| compound | symmetry | system | functional | remark | conduction-band effective mass [m₀] | experimental value |
|---|---|---|---|---|---|---|
| 6H-ZnSe | P63mc | +3% uniaxial strain along [1-100] | DFT-PBEsol | - | 0.09 | unstrained ZnSe (F-43m): electron mass 0.14 m_e (298 K) |
| Ga<sub>3</sub>InSe<sub>2</sub>Te<sub>2</sub> | P3m1 | - | vdW-DF | - | 0.08 | - |
| SiO2 | P6422 | +1.5% uniaxial strain along [1-100] | DFT-PBE | - | 0.52 | SiO2 (amorphous): electron mass 0.5 m_e (film, tunnelling effective mass, thermally grown thin oxide, Fowler-Nordheim tunnelling) |
| Br<sub>6</sub>Cs<sub>2</sub>GeSn | P4/m | +2.4% biaxial strain in the (100) plane | DFT (LDA) | - | 0.10 | - |
| As<sub>2</sub>O<sub>8</sub>Zn<sub>3</sub> | C2/c | - | DFT-PBEsol | - | 0.35 | - |
| W2Mo2S7Se | Pm | -2.4% biaxial strain in the (001) plane | GFN1-xTB (tight binding) | doubtful: it relaxed to a cell whose proportions differ from the given one's by over 8% | 0.98 | - |
| La<sub>2</sub>ScAlO<sub>6</sub> (lanthanum scandium aluminum oxide) | R-3 | +1.6% biaxial strain in the (0001) plane, other dimensions held | SCAN | - | 2.34 | - |
| VFeP (vanadium iron phosphide) | F-43m | - | DFT-PBEsol | doubtful: the gap is so narrow that the bands may be inverted | 0.42 | - |
| AgLiTa2O6 | Cmmm | at 6 GPa | RPBE | - | 0.41 | - |
| N<sub>2</sub>OTi<sub>2</sub> | Cmc2<sub>1</sub> | - | DFT-PBEsol | - | 0.93 | - |
| SnC (tin carbide) | R3m | +1.5% biaxial strain in the (0001) plane, other dimensions held | DFT (r2SCAN) | - | 0.06 | - |
| AgGeNaS<sub>3</sub> | P2<sub>1</sub> | - | DFT (r2SCAN) | - | 0.32 | - |
| LiBS2 | P3m1 | +2% uniaxial strain along [0001], other dimensions held | DFT (LDA) | - | 0.39 | - |
| MgTiO<sub>3</sub> (magnesium titanium oxide) | Cm | - | r²SCAN+rVV10 | doubtful | 3.33 | - |
| AsI3 | R-3 | +1.6% uniaxial strain along [1-100] | PBEsol+D3(BJ) | - | 0.75 | - |
| MoSe<sub>2</sub>Te<sub>2</sub>W | Cm | - | GLLB-SC | - | 0.52 | - |
| GeHf<sub>3</sub>O<sub>8</sub> | C2 | +3.38% shear strain between [001] and [010] | DFT-PBEsol | - | 0.71 | - |
| SnWO5 | I4mm | - | DFT (LDA) | - | 0.92 | - |
| LiNbCl<sub>6</sub> (lithium niobium chloride) | R-3 | - | revTPSS | - | 1.58 | - |
| Zn4S3Te | Cm | at 4 GPa | DFT-PBE | - | 0.16 | - |
| SnGe3O8 | C2/m | - | DFT (LDA) | - | 0.23 | - |
| O<sub>9</sub>TeW<sub>2</sub> | Cmmm | +1.5% shear strain between [100] and [001] | DFT (LDA) | doubtful | 0.24 | - |
| In2GaAlO6 | Cm | -3% uniaxial strain along [010] | DFT-PBE | - | 0.22 | - |
| wurtzite GaP | P63mc | -0.5% biaxial strain in the (0001) plane | DFT-PBE | - | 0.18 | GaP (F-43m): electron mass 0.25 m_e (n-type, cyclotron mass, B along [100], pulsed-field cyclotron resonance) |
| SiGe5N8 | Cc | -1.6% biaxial strain in the (001) plane | DFT-PBE | - | 0.32 | - |
| alpha-quartz GeO2 | P3221 | +2% biaxial strain in the (10-10) plane | DFT-PBE | - | 0.43 | - |
| corundum-type O<sub>3</sub>Rh<sub>2</sub> | - | +0.5% biaxial strain in the (10-10) plane | revTPSS | doubtful | 2.59 | - |
| Pb<sub>3</sub>ZrTi<sub>2</sub>O<sub>9</sub> (lead zirconium titanium oxide) | Pm | +2.25% biaxial strain in the (001) plane, other dimensions held | revPBE | doubtful | 1.10 | - |
| ScInGaN<sub>3</sub> (scandium indium gallium nitride) | P3m1 | -0.8% biaxial strain in the (10-10) plane | DFT-PBEsol | doubtful | 0.38 | - |
| O<sub>6</sub>Pb<sub>2</sub>SbSc | Imm2 | -2.4% biaxial strain in the (100) plane, other dimensions held | AM05 | - | 0.33 | - |
| Al<sub>2</sub>AsSb | P-4m2 | - | mBJ | - | 0.22 | - |
| K2PtC2 | P-3m1 | +1% biaxial strain in the (0001) plane | DFT-PBE | - | 0.27 | - |